Computed values

[HSE06 on r²SCAN geometries] a-In–Ga–Zn–O with cation ratio In:Ga:Zn = 1:3:6, O atom (bonded to 2 Ga and 1 Zn; 3.30 Å from the defect) at an O vacancy (charge +2; the missing O was bonded to 1 Ga and 3 Zn; nearest metals Zn at 2.1 Å, Ga at 2.3 Å, Zn at 2.5 Å, Zn at 2.6 Å and Zn at 3.1 Å) (remark: such values missed their lab check; a learned potential made the glass; includes a lasting rearrangement of the glass): C_Q (e²qQ/h) of ¹⁷O = 4.35 MHz
[HSE06 on r²SCAN geometries] amorphous In-Ga-Zn oxide (In:Ga:Zn = 10:1:1), O atom (bonded to 3 In; 2.09 Å from the defect) at interstitial H (charge -1; as a hydroxyl; nearest metals Zn at 2.5 Å, In at 2.6 Å, In at 2.6 Å, In at 3.0 Å and In at 3.3 Å) (remark: such values missed their lab check; a learned potential made the glass; it may ionize in a larger cell; metals trap two of the electrons, and in HSE06 such forms are almost never as stable as charge +1): C_Q (e²qQ/h) of ¹⁷O = 3.87 MHz
[LAK on r²SCAN geometries] a-InGaZnO4 (low density, 5.24 g/cc), O atom (bonded to 1 In, 1 Ga and 1 Zn; 2.70 Å from the defect) at an O vacancy holding two H (charge +2; as one H on metal and a hydroxyl; the missing O was bonded to 2 Ga and 2 Zn; nearest metals Ga at 1.8 Å, Ga at 1.9 Å, Zn at 2.6 Å, Zn at 3.4 Å and Zn at 3.6 Å) (remark: such values missed their lab check; a learned potential made the glass; includes a lasting rearrangement of the glass): C_Q (e²qQ/h) of ¹⁷O = 4.74 MHz
[LAK on r²SCAN geometries] a-In–Ga–Zn–O with cation ratio In:Ga:Zn = 3:1:2, O atom (neighbours In at 2.09 Å (which has 5 O), In at 2.16 Å (6 O), In at 2.19 Å (6 O); 3.59 Å from the defect) at an O vacancy (charge +2; the missing O was bonded to 2 In and 1 Ga; nearest metals Ga at 2.4 Å, In at 2.6 Å, Ga at 3.2 Å, In at 3.3 Å and Zn at 3.4 Å) (remark: such values missed their lab check; a learned potential made the glass): C_Q (e²qQ/h) of ¹⁷O = 5.03 MHz, η (EFG) = 0.33
[HSE06 on r²SCAN geometries] am-Ga2O3, O atom (bonded to 3 Ga at 1.87 to 1.98 Å), defect-free, quenched sample 4 (remark: such values missed their lab check; a learned potential made the glass): C_Q (e²qQ/h) of ¹⁷O = 5.10 MHz
[LAK on r²SCAN geometries] a-In–Ga–Zn–O with cation ratio In:Ga:Zn = 4:2:3, O atom (bonded to 1 In, 1 Ga and 1 Zn; 3.92 Å from the defect) at interstitial H (charge -1; as a hydroxyl; nearest metals Zn at 2.3 Å, Zn at 2.3 Å, Zn at 2.5 Å, In at 2.7 Å and In at 3.1 Å) (remark: such values missed their lab check; a learned potential made the glass; it may ionize in a larger cell; metals trap two of the electrons, and in HSE06 such forms are almost never as stable as charge +1): C_Q (e²qQ/h) of ¹⁷O = 3.91 MHz
[r2SCAN] Ga-Zn-O in the amorphous phase (Ga:Zn at. ratio 1:5), O atom (bonded to 4 Zn; 2.96 Å from the defect) at interstitial H (charge -1; as H on metal; nearest metals Zn at 1.6 Å, Zn at 2.7 Å, Zn at 2.8 Å, Zn at 3.0 Å and Zn at 3.2 Å) (remark: such values missed their lab check; a learned potential made the glass; usually not the lowest form at this charge; includes a lasting rearrangement of the glass): C_Q (e²qQ/h) of ¹⁷O = -1.36 MHz, η (EFG) = 0.10
[r2SCAN] amorphous In-Zn oxide (In:Zn = 1:5), O atom (bonded to 4 Zn at 1.92 to 2.09 Å), defect-free, quenched sample 1 (remark: such values missed their lab check; a learned potential made the glass; the sign means little, as η is near 1): C_Q (e²qQ/h) of ¹⁷O = 1.57 MHz, η (EFG) = 0.90
[r2SCAN] amorphous In-Ga-Zn oxide (In:Ga:Zn = 2:1:2), O atom (bonded to 1 In and 2 Zn; 3.52 Å from the defect) at an O vacancy holding one H (charge +1; as H on metal; the missing O was bonded to 1 In, 1 Ga and 1 Zn; nearest metals Ga at 1.6 Å, Zn at 2.0 Å, In at 2.4 Å, Zn at 3.5 Å and Zn at 3.7 Å) (remark: such values missed their lab check; a learned potential made the glass): C_Q (e²qQ/h) of ¹⁷O = 3.71 MHz, η (EFG) = 0.14
[r2SCAN] a-In–Ga–Zn–O with cation ratio In:Ga:Zn = 5:1:6, O atom (bonded to 2 In, 1 Ga and 1 Zn; 3.06 Å from the defect) at an O vacancy holding one H (charge +1; as H on metal; the missing O was bonded to 3 In; nearest metals In at 2.1 Å, In at 2.3 Å, In at 2.6 Å, In at 2.9 Å and In at 3.3 Å) (remark: such values missed their lab check; a learned potential made the glass): C_Q (e²qQ/h) of ¹⁷O = -1.25 MHz, η (EFG) = 0.63
[HSE06 on r²SCAN geometries] a-In–Ga–Zn–O with cation ratio In:Ga:Zn = 2:1:3, O atom (bonded to 2 In and 1 Ga at 1.85 to 2.24 Å), defect-free, quenched sample 2 (remark: such values missed their lab check; a learned potential made the glass): C_Q (e²qQ/h) of ¹⁷O = 4.98 MHz
[LAK on r²SCAN geometries] a-In–Ga–Zn–O with cation ratio In:Ga:Zn = 2:1:1, O atom (bonded to 1 In and 2 Zn at 1.89 to 2.06 Å), defect-free, quenched sample 7 (remark: such values missed their lab check; a learned potential made the glass): C_Q (e²qQ/h) of ¹⁷O = 3.38 MHz
[LAK on r²SCAN geometries] a-In–Ga–Zn–O with cation ratio In:Ga:Zn = 4:1:1, O atom (bonded to 1 In and 3 Zn at 1.97 to 2.14 Å), defect-free, quenched sample 1 (remark: such values missed their lab check; a learned potential made the glass): C_Q (e²qQ/h) of ¹⁷O = 1.83 MHz
[HSE06 on r²SCAN geometries] In-Zn-O in the amorphous phase (In:Zn at. ratio 1:3), O atom (bonded to 4 Zn; 3.11 Å from the defect) at an O vacancy (charge +2; the missing O was bonded to 2 In and 2 Zn; nearest metals In at 1.6 Å, Zn at 2.8 Å, In at 2.8 Å, Zn at 3.2 Å and Zn at 3.2 Å) (remark: such values missed their lab check; a learned potential made the glass; includes a lasting rearrangement of the glass): C_Q (e²qQ/h) of ¹⁷O = 3.31 MHz
[LAK on r²SCAN geometries] a-In–Ga–Zn–O with cation ratio In:Ga:Zn = 1:3:2, O atom (bonded to 1 Ga and 2 Zn; 3.97 Å from the defect) at interstitial H (charge -1; as a hydroxyl; nearest metals Ga at 2.5 Å, Zn at 2.5 Å, Ga at 2.6 Å, In at 3.0 Å and Zn at 3.4 Å) (remark: such values missed their lab check; a learned potential made the glass; metals trap two of the electrons, and in HSE06 such forms are almost never as stable as charge +1): C_Q (e²qQ/h) of ¹⁷O = 5.04 MHz
[r2SCAN] a-In–Ga–Zn–O with cation ratio In:Ga:Zn = 1:1:4, O atom (bonded to 1 In and 3 Zn; 3.97 Å from the defect) at an O vacancy holding one H (charge -1; as H on metal; the missing O was bonded to 2 Ga and 1 Zn; nearest metals Ga at 1.8 Å, Zn at 1.9 Å, Ga at 2.7 Å, Ga at 3.1 Å and Ga at 3.4 Å) (remark: such values missed their lab check; a learned potential made the glass; it may ionize in a larger cell; metals trap two of the electrons, and in HSE06 such forms are almost never as stable as charge +1): C_Q (e²qQ/h) of ¹⁷O = 2.82 MHz, η (EFG) = 0.60
[r2SCAN] In-Ga-O in the amorphous phase (In:Ga at. ratio 3:1), O atom (bonded to 1 In and 2 Ga; 2.49 Å from the defect) at interstitial H (charge +1; as a hydroxyl; nearest metals In at 2.6 Å, In at 2.6 Å, Ga at 2.8 Å, In at 2.8 Å and In at 3.2 Å) (remark: such values missed their lab check; a learned potential made the glass; includes a lasting rearrangement of the glass): C_Q (e²qQ/h) of ¹⁷O = 5.77 MHz, η (EFG) = 0.66
[r2SCAN] amorphous In-Ga-Zn oxide (In:Ga:Zn = 3:1:1), O atom (bonded to 4 In; 2.66 Å from the defect) at an O vacancy holding one H (charge -1; as H on metal; the missing O was bonded to 3 In; nearest metals In at 1.8 Å, In at 1.9 Å, In at 2.1 Å, Ga at 3.5 Å and In at 3.7 Å) (remark: such values missed their lab check; a learned potential made the glass; it may ionize in a larger cell; metals trap two of the electrons, and in HSE06 such forms are almost never as stable as charge +1): C_Q (e²qQ/h) of ¹⁷O = -3.55 MHz, η (EFG) = 0.81
[LAK on r²SCAN geometries] amorphous In-Zn oxide (In:Zn = 1:1), O atom (bonded to 1 In and 3 Zn; 2.85 Å from the defect) at interstitial H (charge -1; as H on metal; nearest metals Zn at 1.6 Å, In at 1.9 Å, Zn at 2.4 Å, Zn at 2.7 Å and In at 2.8 Å) (remark: such values missed their lab check; a learned potential made the glass; usually not the lowest form at this charge): C_Q (e²qQ/h) of ¹⁷O = 2.47 MHz
[HSE06 on r²SCAN geometries] a-In–Ga–Zn–O with cation ratio In:Ga:Zn = 2:2:1, O atom (bonded to 1 In and 2 Ga at 1.83 to 2.12 Å), defect-free, quenched sample 7 (remark: such values missed their lab check; a learned potential made the glass): C_Q (e²qQ/h) of ¹⁷O = 4.74 MHz
[LAK on r²SCAN geometries] a-In–Ga–Zn–O with cation ratio In:Ga:Zn = 5:1:3, O atom (bonded to 1 In and 2 Zn; to 2 In and 2 Zn without the defect; 3.23 Å from the defect) at interstitial H (charge -1; as a hydroxyl; nearest metals Zn at 2.7 Å, In at 2.8 Å, In at 2.8 Å, In at 2.8 Å and Zn at 2.9 Å) (remark: such values missed their lab check; a learned potential made the glass; it may ionize in a larger cell; metals trap two of the electrons, and in HSE06 such forms are almost never as stable as charge +1; includes a lasting rearrangement of the glass; the sign means little, as η is near 1): C_Q (e²qQ/h) of ¹⁷O = 3.66 MHz
[HSE06 on r²SCAN geometries] In-Ga-O in the amorphous phase (In:Ga at. ratio 2:1), O atom (bonded to 3 In and 1 Ga; 2.35 Å from the defect) at an O vacancy (charge +2; the missing O was bonded to 3 In and 1 Ga; nearest metals In at 2.1 Å, Ga at 2.1 Å, In at 2.4 Å, In at 2.7 Å and Ga at 3.1 Å) (remark: such values missed their lab check; a learned potential made the glass): C_Q (e²qQ/h) of ¹⁷O = -3.42 MHz
[HSE06 on r²SCAN geometries] Ga-Zn-O in the amorphous phase (Ga:Zn at. ratio 2:1), O atom (bonded to 2 Ga and 1 Zn; 2.86 Å from the defect) at interstitial H (charge -1; as H on metal; nearest metals Ga at 1.6 Å, Ga at 1.9 Å, Ga at 2.6 Å, Zn at 2.7 Å and Zn at 3.2 Å) (remark: such values missed their lab check; a learned potential made the glass; usually not the lowest form at this charge): C_Q (e²qQ/h) of ¹⁷O = 3.14 MHz
[HSE06 on r²SCAN geometries] a-In–Ga–Zn–O with cation ratio In:Ga:Zn = 2:3:1, O atom (bonded to 2 In and 2 Ga; 3.50 Å from the defect) at interstitial H (charge -1; as a hydroxyl; nearest metals Ga at 2.5 Å, Ga at 2.6 Å, Ga at 2.6 Å, In at 2.9 Å and In at 2.9 Å) (remark: such values missed their lab check; a learned potential made the glass; it may ionize in a larger cell; metals trap two of the electrons, and in HSE06 such forms are almost never as stable as charge +1): C_Q (e²qQ/h) of ¹⁷O = -2.70 MHz
[HSE06 on r²SCAN geometries] amorphous In-Ga oxide (In:Ga = 1:1), O atom (bonded to 2 In and 1 Ga; 3.67 Å from the defect) at interstitial H (charge +1; as a hydroxyl; nearest metals Ga at 2.5 Å, Ga at 2.7 Å, In at 2.7 Å, In at 2.7 Å and Ga at 2.8 Å) (remark: such values missed their lab check; a learned potential made the glass): C_Q (e²qQ/h) of ¹⁷O = 5.75 MHz